{"formula": "oxygen vacancy in amorphous mixed In–Zn oxide, metal ratio In:Zn = 1:1", "case": "mean over 3 sites with 1 In + 3 Zn around the O site, Fermi level at the conduction band minimum, against ½O2", "xc": "HSE06", "remark": "a learned potential made the glass; not checked against measurements", "formation energy in charge state +2 [eV]": 2.84}
{"formula": "short-circuited Rh/o-Hf0.5Zr0.5O2/Rh heterostructure (polar Pca2_1 phase, all layers (111)-oriented)", "case": "6 cation planes thick, ordered alloy, fcc Rh strained to fit the film, abrupt single-domain model, polarization counted from cubic fluorite, polarized from bottom to top, with one O vacancy just under cation plane 6 from the bottom (by its place in the cubic fluorite), on a site that is fourfold in the bulk, one per 45 Å², neutral cell", "xc": "r2SCAN+rVV10", "remark": "not checked against measurements; includes a slide or shear of the stack", "uncorrected energy cost of creating a vacancy, taking O2 at 0 K as the reference state [eV]": 5.64}